Computed values

Crystal & Space group & System & Functional & Result \\
\hline
PdCu2In & P4/mmm & - & HSE & density of states within about 0.4 eV of the Fermi level 0.289 states/eV per atom \\
VMo3S6Se2 & Cm, #8 & - & LDA & density of states within about 0.4 eV of the Fermi level 0.346 states/eV per atom \\
LaPt2Ag3 & P6/mmm & neutral Ag-on-Pt antisite, 36-atom cell & r²SCAN & density of states within about 0.4 eV of the Fermi level 0.363 states/eV per atom \\
spinel VMg2O4 & - & Ag(Mg), 1 in every 8 substituted & GGA-PBEsol & density of states within about 0.4 eV of the Fermi level 0.343 states/eV per atom; spin polarisation near the Fermi level 95.12 %; net spin moment of the cell 3 μB; largest spin moment on one atom 0.736 μB \\
Hf4Ru7Ge6 & Im-3m & Nb substituting for Hf, 1 in 8 & LAK & density of states within about 0.4 eV of the Fermi level 0.454 states/eV per atom \\
AgAu2Pd4 & P1, #1 & neutral Vac(Ag) (next to 2 Ag, 2 Au and 8 Pd), 28-atom host supercell & HSE12s & density of states within about 0.4 eV of the Fermi level 0.682 states/eV per atom \\
CoAg2Al2 & I4mm & Ga substituting for Al (12-fold site), 1 in 10 & r²SCAN & density of states within about 0.4 eV of the Fermi level 0.376 states/eV per atom; spin polarisation near the Fermi level -20.49 %; net spin moment of the cell 5.613 μB; largest spin moment on one atom 1.252 μB \\
PdRhLaSi2 & I-4m2, #119 & - & r²SCAN+SOC & density of states within about 0.4 eV of the Fermi level 0.689 states/eV per atom \\